First-principles data

ordered In₀.₅Ga₀.₅P (R3m, No. 160), same cell size and shape as InGaAs₂ / HSE06 / computed minimum direct energy gap: 0.901 eV [lab value: unstrained In0.5Ga0.5P (alloy, F-43m): band gap = 1.9 eV (298 K, direct, random alloy (disordered Ga/In))]
magnesium platinum phosphide MgPtP (P-6m2, No. 187), same cell size and shape as MgNiP / r2SCAN / electronic density of states near the Fermi level (within about 0.2 eV): 0.269 states/eV per atom / average electron speed at the Fermi level: 10.26 10⁵ m/s / direction-averaged Drude plasma frequency: 7.420 eV / intraband plasma energy for polarisation parallel to the basal plane: 8.451 eV / c-axis Drude plasma frequency: 4.729 eV / directionally averaged resistivity–mean free path product: 10.06 10⁻¹⁶ Ω m²
intermetallic LaTaNbIr₂ (I-4m2, No. 119) / optB88-vdW / electronic density of states near the Fermi level (within about 0.2 eV): 0.651 states/eV per atom
hafnium zirconium carbide Hf₃ZrC (Pm-3m, No. 221) / PET-OMAD-S (machine-learned potential) / cell volume per atom: 18.5 Å^3/atom